| Formula | Space group | System | measured | Functional | Remark | Result |
|---|---|---|---|---|---|---|
| Hf2Ni | I4/mcm | - | - | r2SCAN meta-GGA | - | bulk modulus 139 GPa |
| sulvanite Cu₃NbTe₄ | P-43m | (111) surface | - | r2SCAN meta-GGA | may be polar | surface energy 0.57 J/m2 |
| tetragonal BaBi₂Nb₂O₉ | I4/mmm | - | - | DD-r²SCANH with spin-orbit coupling | - | excess of the least direct gap over the band gap by DD-r2SCANH 0.32 eV |
| Hf2Zr2AuC3 | P63/mmc | - | - | r2SCAN meta-GGA | - | net magnetic moment 0.00 μB/atom |
| orthorhombic Ru₃Al₂Si | Immm | - | - | r2SCAN meta-GGA | - | volume 12.8 Å³/atom |
| orthorhombic BaFe₂(P₂O₇)F₂ | Pmmn | - | - | r²SCAN+U | - | largest atomic moment 3.45 μB; magnetisation 0.00 T; lead of parallel spins over the best other order -1 meV per magnetic atom |
| Ba2TaN3 | C2/c | - | - | r2SCAN meta-GGA | - | bulk modulus 66 GPa |
| tetragonal SnTe₂ | I-42d | - | - | r2SCAN meta-GGA | - | bulk modulus 11 GPa |
| tetragonal BaInAs | P4/nmm | - | - | Meep, on r²SCAN+rVV10 | - | wire-grid extinction ratio at 193 nm 14.1 dB; wire-grid transmittance at 193 nm 27 % |
| Cs2SiSe4 | C2/m | - | - | DD-RSH-CAM with spin-orbit coupling | - | computed excess of the least direct gap over the band gap by DD-RSH-CAM 0.04 eV |
| orthorhombic SrLaGa₃O₇ | Cmm2 | - | - | r2SCAN meta-GGA | - | volume 14.4 Å³/atom |
| beta-SnSe | Cmcm | - | formation enthalpy = -94.5 kJ/mol (β, 298 K) | r²SCAN+rVV10 | - | formation energy -0.46 eV/atom |